DFT results

Formula	Case	Functional	Remark	Stable charge with the Fermi level at the VBM of orthorhombic Hf0.5Zr0.5O2 [e]	Stable charge with the Fermi level at the CBM of orthorhombic Hf0.5Zr0.5O2 [e]
O vacancy near the o-Hf0.5Zr0.5O2(100)/a-SiO2 interface	0.4 Å into the orthorhombic Hf0.5Zr0.5O2 from interface 2, at a site bonded to 1 Hf + 1 Zr	hybrid DFT (HSE06)	one site in one model; shallow levels aren't counted	2	0.00